Calculated properties

Crystal	System	Theory	Remark	Relative contribution of the named vibration to the band [%]
α-cristobalite SiO$_{2}$(101) surface with 4.9 single silanol groups per nm²	band of the bend of CH bonded to two C and Ir (the 6th highest in wavenumber of 8 such; one mode per cell) at the reacting site after the step O-H* + Ir(EtCp)(cod) → O-Ir(cod)* + EtCpH (cod = 1,5-cyclooctadiene), slab model with a cell area of 1.6 nm²	r2SCAN+rVV10	the product may have lower forms	59